Computed values

| Crystal | Space group | Case | Functional | Remark | Result |
|---|---|---|---|---|---|
| NiCl2 + HI → NiClI + HCl (gas-phase protonolysis) | - | - | transition-state theory with Eckart tunneling on PW6B95-D3(BJ)//ωB97X-D3(BJ) | the same calculation in ωB97M-V missed its lab check on rates; overstated, as the saddle lies below the reactants | log10 of the rate constant in cm³ molecule⁻¹ s⁻¹ (100 °C, high-pressure limit) -9.6; log10 of the rate constant in cm³ molecule⁻¹ s⁻¹ (200 °C, high-pressure limit) -9.6; log10 of the rate constant in cm³ molecule⁻¹ s⁻¹ (300 °C, high-pressure limit) -9.7; log10 of the rate constant in cm³ molecule⁻¹ s⁻¹ (400 °C, high-pressure limit) -9.9 |
| gallium nitride (GaN) | - | iron–phosphorus defect pair (FeGa–PN), charge -1, spin 2, about Cs symmetry, nucleus: Ga with 4 N at 1.90 to 1.96 Å, 3.22 Å from the atom with the most spin, mean of 2 alike | HSE06 | the isotropic part lacks core polarization | isotropic ⁶⁹Ga hyperfine coupling a 10.3 MHz; axial ⁶⁹Ga hyperfine coupling b (A∥ = a + 2b) 0.73 MHz |
| gaseous TiCl3(hfac)⁺ | - | doublet, cation of: trichloro(hexafluoroacetylacetonato)titanium | ωB97X-D3(BJ) | - | highest Hirshfeld spin population on one Cl atom 0.50; Hirshfeld spin population on the hexafluoroacetylacetonato ligand 0.00 |
| a-Ga-Zn-O (cation ratio Ga:Zn = 5:1) | - | O atom (bonded to 3 Ga at 1.82 to 1.97 Å), defect-free, quenched sample 7 | r²SCAN | such values missed their lab check; a learned potential made the glass | quadrupole coupling C_Q of ¹⁷O 5.75 MHz; field-gradient asymmetry η 0.53 |
| HfAl2O5 (amorphous) | - | reaction Al-O + H2 → Al-H + H-O of one molecule with one Al-O bond, at one 1.79 Å bond picked as typical, with the attacked Al bonded to 4 O, and the leaving O to 1 Al and 2 Hf at angles of 120° and 128° to the bond | transition-state theory on r²SCAN+rVV10 | not checked against measurements; a learned potential made the glass; other bonds change too; may be several orders of magnitude too high; the search is unsure in glasses with a metal; the attacked bond doesn't fully break; no tunnelling or back reaction | log10 of the rate constant in s⁻¹ (once the molecule is beside the bond, 25 °C) -25.4; log10 of the rate per bond in s⁻¹ (in equilibrium with the gas at 1 bar, 25 °C) -37.2 |
| indium gallium zinc oxide (ZnInGaO4) | R3m | phosphorus incorporated on the indium sublattice (PIn), ordered model, charge +2, no free-carrier scattering, averaged over directions | PBEsol (partly with r²SCAN force constants) + T-matrix and Boltzmann transport | the same calculation in r2SCAN missed its lab check on dopants that give free carriers; the defect's scattering is probably a little low; the real, disordered material conducts heat much less well | threshold defect concentration (lowering the lattice thermal conductivity at 300 K by 10%) 3.8e+19 cm⁻³; threshold defect concentration (lowering the lattice thermal conductivity at 300 K by 50%) 7.3e+20 cm⁻³ |
| the aqueous cleavage of the Si-O bond of Si(CH2SiH3)(OH)2-OSiH3 (a cluster model of a low-k film or a silane's monolayer) by water (helped by H3PO4) | - | 3 further explicit waters, etchant at 1 mol/L, associative path | r²SCAN-D4/SMD//B3LYP-D4 | this method missed its lab check | Gibbs energy of the reactant complex relative to the separated reactants (25 °C) 9.4 kJ/mol; Gibbs energy of the intermediate relative to the separated reactants (adduct, 25 °C) 90.8 kJ/mol; Gibbs energy of the product complex relative to the separated reactants (25 °C) 17.8 kJ/mol |
| silicon (Si) | - | carbon–nitrogen defect pair (C_{Si}–N_{i}), net spin 0 μB at charge +1 and 1 μB at charge 0 | DD-r²SCAN | - | transition level above valence band (+1/0) 0.36 eV; transition level below conduction band (+1/0) 0.79 eV |